According to transition-state theory on r2SCAN+rVV10, the reaction Ru(tmm)(CO)3 → C7H5O3Ru* + H* (by C-H scission, on the surface's metal atoms; Ru(tmm)(CO)3 = tricarbonyl(trimethylenemethane)ruthenium) on 0.50 ML O/W(110) in the (2×1) phase (3-fold hollow sites) (1.13 nm² supercell, gas pressure 10 Pa) (remark: this method missed its lab check on sticking probabilities; a bond of the adsorbed molecule is much longer than in the gas; a lower, reacted state exists; a structure isn't fully relaxed; assumes that the H is carried off; the saddle may be that of another motion) has a log10 of the net rate per site in s⁻¹, ignoring competing reactions (150 °C) of -1.3, a log10 of the net rate per site in s⁻¹, ignoring competing reactions (250 °C) of -1.2, a log10 of the net rate per site in s⁻¹, ignoring competing reactions (350 °C) of -1.2 and a log10 of the net rate per site in s⁻¹, ignoring competing reactions (450 °C) of -1.1. According to transition-state theory on HSE06-D3(BJ)//r2SCAN+rVV10, HfCl4 adsorbed on a full inhibitor layer of (dimethylamino)dimethyl(octyl)silane (bound by SiMe2(nOct)(NMe2) + H* → SiC10H23* + C2H7N; 2.8 per nm²) on amorphous SiO$_{2}$ surface bearing 4.1 OH groups per nm² (1.45 nm² supercell, gas pressure 10 Pa) (remark: not checked against measurements; one patch of a glass that a learned potential made; the slab has a lower form; with estimated vibrations) has a log10 of the equilibrium fractional coverage by the intact molecule, ignoring reactions (250 °C) of -5.9. At the ωB97M-V//r2SCAN+rVV10 level, an inhibitor layer of 1-octanethiol (bound by OctSH + OH* → C8H17S* + H2O) on amorphous HfO$_{2}$ surface bearing 6.7 OH groups per nm² (A = 1.19 nm² per cell) (remark: r2SCAN+rVV10 missed its lab check on layers' densities and losses; one patch of a glass that a learned potential made; the full layer is unfavourable at 200 °C and 100 Pa) shows a saturation coverage (until sites run out or further molecules gain over 0.7 eV less than the first) of 4.2 molecules per nm². According to RPBE//r2SCAN+rVV10, the reaction C4H7O* + H2O → butanal + OH* at a full inhibitor layer of butanal (bound by butanal → C4H7O* + ½ H2; 5.6 per nm²) on clean (100) surface of TiN (A = 1.78 nm² per cell) (remark: r2SCAN+rVV10 missed its lab check on layers' densities and losses; other bonds change too) has a reaction energy (from the separated reactants to the adsorbed products) of -0.86 eV, a reaction energy (from the separated reactants to the separated products) of -1.65 eV and a desorption energy of the gaseous product of -0.79 eV. At the rev-vdW-DF2//r2SCAN+rVV10 level, the reaction MoO2(acac)2 → C10H13MoO6* + H* (by C-H scission; MoO2(acac)2 = bis(acetylacetonato)dioxomolybdenum) on bare Cu(111) (1.48 nm² cell) (remark: not checked against measurements) shows a reaction energy (from the separated reactants to the adsorbed products) of -1.12 eV. According to r2SCAN+rVV10, the reaction C11H19O2* + H2O → Hthd + OH* at a full inhibitor layer of 2,2,6,6-tetramethyl-3,5-heptanedione (enol) (bound by Hthd → C11H19O2* + ½ H2; 1.9 per nm²) on bare Ru(0001) (1.57 nm² cell) (remark: the reference surface relaxed to a lower form) has a Bader charge of the reacting H atom at the transition state of 0.64 e.